Computed values

| crystal | space group | system | theory | result |
|---|---|---|---|---|
| Ba3SeS2 | #164 | - | r2SCAN, averaged at 300 K | mean hole effective mass mh* 1.14 mₑ |
| perovskite TlCrO3 | - | - | r²SCAN | CBM effective mass 0.48 mₑ |
| Bi2InS4Cl | #12 | pair: Cl S | a learned potential | minimum energy cost of exchanging two atoms (MLIP) 0.83 eV; ML-potential energy of the most stable other small-cell ordering relative to this one 81 meV atom⁻¹ |
| LiCoTaSe4 | #160 | - | r²SCAN | mean atomic volume 19.1 Å3/atom |
| AgErTe2 | #113 | - | phonons at Γ and the response to a field (PBEsol) | low-frequency dielectric constant used as input to AMSET 19.3; effective polar-optical-phonon (POP) energy 17 meV |
| Bi2CdSe3Cl2 | #12 | - | r²SCAN | mean atomic volume 27.3 Å3/atom |
| BiSe2 | #12 | - | r2SCAN+rVV10 | net magnetic moment μ 0.00 Bohr magnetons per atom |
| AcRh3Ga2 | #191 | - | r2SCAN+rVV10 | maximum plasma frequency over all directions 8.01 eV; plasma frequency spread Δωp (max − min) 4.51 eV |